First-principles data

## fourth transition state in the aqueous cleavage of the Ge-N bond of GeF3-NH2 (a cluster model of the oxidised surface of a nitride of Ge) by acid hydrolysis with H3O⁺, 3 further explicit waters, etchant at 1 mol/L, associative path; at this point: Ge-N breaks and 2 H transfers
ωB97M-V/SMD//B3LYP-D4 results
Wiberg bond index (WBI) for the Ge-N bond to the departing group: 0.09
IAO charge on the central Ge atom: 1.88 e
leaving N atom charge (IAO): -0.84 e